* tellurantimony (antimony(III) telluride), sheared by +1.2% between the [11-20] and [1-100] axes: rev-vdW-DF2 energy relative to the unstrained structure 0.398 meV per atom, shear component of the stress tensor 0.326 GPa
* Hf2NbTe6 [P-31m, #162], ordered, space group P-31m, 33% unlike pairs: MS-PBEl electronic DOS in a window of about ±0.4 eV centered on the Fermi energy 0.438 states/eV per atom
* Ti2Se3 [R-3m, #166]: r²SCAN+rVV10 E_f -1.2 eV atom⁻¹
* ZrCu6Al [P4/mmm, #123]: DFT (r2SCAN) electronic DOS in a window of about ±0.2 eV centered on the Fermi energy 0.517 states/eV per atom
* Zr2PdCu [P4/mmm, #123]: PET-OMAD-S (machine-learned potential) (remark: without LO-TO splitting) ω_max(Γ) 210 cm-1
* LuMgSn2 [P4/nmm, #129]: hybrid DFT (HSE06) calculated band gap 0.0 eV
* NdAs2O4Cl [P4/mmm, #123]: hybrid DFT (HSE06) highest spin moment of any atom 2.825 Bohr magnetons
* LiMgPt3Si [R3m]: DFT-LDA (remark: doubtful: it includes the strain energy of another functional's geometry) E_f -0.8 eV atom⁻¹
* Pb2FeMoO6 [I4/m]: PBEsol+SOC electronic DOS in a window of about ±0.2 eV centered on the Fermi energy 0.214 states/eV per atom, highest spin moment of any atom 3.723 Bohr magnetons, largest magnitude of the atomic orbital moment μL 0.059 Bohr magnetons
* CoNi2 [C2/m, #12]: PBEsol+DMFT maximum dynamically screened moment of a d shell in the paramagnetic state 1.085 Bohr magnetons, highest instantaneous on-site magnetic moment of the d electrons 1.692 Bohr magnetons, effective mass enhancement 2.509
* MnFe4Ni3 [Pmm2, #25]: HSEsol (remark: doubtful: the cell isn't fully relaxed) calculated band gap 0.0 eV
* VRhCoIr [Pmmm], -0.8% biaxial strain in the (001) plane: DFT (r2SCAN) lattice parameter a 3.578 Å, lattice parameter b 3.712 Å, unit-cell parameter c 3.791 Å, crystal density 13.36 g/cm^3, average nearest-neighbor distance ⟨dNN⟩ 2.578 Å, shortest Co nearest-neighbour distance 2.578 Å
* Ga5BP4Sb2 [P3m1, #156]: PET-OMAD-S (machine-learned potential) E_f -0.1 eV atom⁻¹
* Zr3TiO8 [I-42m], -0.8% biaxial strain in the (001) plane: hybrid DFT (HSE06) (remark: doubtful) effective mass of electrons 2.75 m0
* C19Cr2Fe3O19Sb2 [P-1, #2], under uniaxial strain of -1% in the [010] direction: DFT-LDA (remark: doubtful) hole effective mass (harmonic mean over directions) 4.000 m0
* Sc2S3 [Fddd], +2.4% biaxial strain in the (001) plane, other dimensions held: DFT-LDA calculated minimum direct band gap 0.996 eV [experimental value: unstrained Sc2S3 (Fddd): band gap = 2.8 eV]
* SrMgPd2Si2 [P-3m1, #164]: DFT (PBEsol) volume 19 A^3/atom
* ScRhPtSn [I-4m2], +1.5% biaxial strain in the (110) plane: vdW-DF-cx electronic DOS in a window of about ±0.2 eV centered on the Fermi energy 0.457 states/eV per atom, average Fermi velocity 2.708 10⁵ m/s
* BaSrScRuO6 [F-43m, #216]: SevenNet-0 (machine-learned potential) (remark: not the ground state) volume 14 A^3/atom
* Cr2Os [Fd-3m, #227]: DFT (r2SCAN) crystal density 13.53 g/cm^3, average nearest-neighbor distance ⟨dNN⟩ 2.472 Å, lattice parameter a 6.611 Å, mean bond length between the Os site and its 16 nearest neighbours 2.771 Å
* Au2AgZn [P4/mmm]: SevenNet-l3i5 (machine-learned potential) E_f -0.2 eV atom⁻¹
* C31H27NO [P1, #1], +1.2% isotropic strain within the (100) plane: rVV10 energy relative to the unstrained structure 0.155 meV per atom, half-trace of the in-plane stress tensor (compression negative) 0.200 GPa
* Ti4CoPt [P4/mmm, #123]: DFT (PBEsol) bulk modulus B0 167 GPa
* CaScAl6 [P4/mmm, #123], +3% isotropic strain within the (001) plane: DFT (r2SCAN) calculated band gap 0.0 eV
* MgGa2GeO6 [R3, #146]: r²SCAN0 calculated band gap 6.1 eV
* Hf5TiRh8In2 [P2/m], +2.4% biaxial strain in the (100) plane, other dimensions held: HISS calculated band gap 0.0 eV
* La2Ru3CoAl4 [P-4m2]: DFT (r2SCAN) second-order elastic constant C33 153.4 GPa, second-order elastic constant C44 12.14 GPa, ν_VRH 0.370, isotropic aggregate VP 4.648 km s⁻¹, aggregate shear-wave velocity VS 2.110 km s⁻¹, ΘD (elastic) 266.5 K
* SnSi4O9 [C2, #5], at a pressure of 4.5 GPa: hybrid DFT (HSE06) volume 11 A^3/atom
* IrNO2F6 [Cmmm]: r²SCAN+D3(BJ) net spin moment 0.2 μ_B/atom
* PuAl [P4/mmm, #123]: DFT (PBEsol) (remark: doubtful) average nearest-neighbor distance ⟨dNN⟩ 2.923 Å
* Nb2RuCo3 [R-3m, #166]: DFT (PBEsol) electronic DOS in a window of about ±0.2 eV centered on the Fermi energy 1.482 states/eV per atom
* Al5NPAs3 [Imm2, #44]: TASK (remark: doubtful) effective mass of electrons 0.52 m0